Simulation summary

PBEsol+DMFT run on Ti4O5 in I4/m, +1% biaxial strain in the (001) plane finished: largest long-lived d-shell local moment in the paramagnetic state = 0.186 μ_B, largest instantaneous d-shell moment m_inst = 1.435 μ_B, mass enhancement m*/m = 1.374
r2SCAN+D3(BJ) run on Mg2PbZnTe4 in Pm, No. 6, +1.5% uniaxial deformation along [100], cell otherwise fixed finished: calculated minimum direct energy gap = 1.790 eV
DFT-PBEsol run on Mn3Si in Fm-3m, No. 225 (remark: doubtful) finished: total magnetic moment per atom = 0.27 μ_B/atom
DFT-r2SCAN run on TiIr2Al5 in I4/mmm, No. 139 finished: compression modulus = 151 GPa
AM05 run on Ti2VSi3 in Amm2, No. 38, (010) biaxial strain, ε = -1% finished: cell volume per atom = 13.4 Å³/atom
PBEsol+DMFT run on Fe4Al in I4/m finished: largest long-lived d-shell local moment in the paramagnetic state = 1.285 μ_B, largest instantaneous d-shell moment m_inst = 2.127 μ_B, mass enhancement m*/m = 3.099
AM05 run on KPtF3 in Pm-3m, No. 221 finished: cell volume per atom = 16.2 Å³/atom
MACE-MPA-0 (machine-learned potential) run on Pb3S2Te in P-3m1, No. 164, P3m1 configuration, 17% heteroatomic pairs finished: cell volume per atom = 29.8 Å³/atom